Computed values

Task: estimate the r2SCAN with hybrid band edges result for an amorphous Ta₀.₇Si₀.₃O₂.₃₅ gate dielectric on 4H-SiC (remark: a learned potential made the glass).
Answer: valence band offset (VBO, barrier for holes) 2.485 eV

Task: estimate the r2SCAN with HSE06 band edges result for crystalline TaWN2 on amorphous HfO2 with 4.5 O/nm² between them (remark: a learned potential made the glass; doubtful).
Answer: p-type barrier height 3.442 eV

Q: What does r2SCAN+rVV10 with HSE06 band edges give for monolayer BiOCl on PtTe2 (remark: this method failed a lab check: a barrier's change between two contacts, against spectra)?
A: The p-type barrier height is 3.675 eV.

Task: estimate the r2SCAN with HSE06 band edges result for crystalline Mo₃HfC₄ on amorphous alumina (remark: a learned potential made the glass; doubtful).
Answer: p-type barrier height 4.172 eV